First-principles data

## a-InGaZnO₄ at a low density of 5.53 g/cm³, O atom (bonded to 1 In and 2 Ga; 3.79 Å from the defect) at an O vacancy holding two H (charge +2; as one H on metal and a hydroxyl; the missing O was bonded to 1 Ga and 2 Zn; nearest metals Ga at 2.1 Å, Zn at 2.2 Å, Zn at 2.5 Å, Zn at 3.3 Å and Ga at 3.9 Å)
LAK on r2SCAN geometries results
remark: such values missed their lab check; a learned potential made the glass
¹⁷O C_Q: 5.87 MHz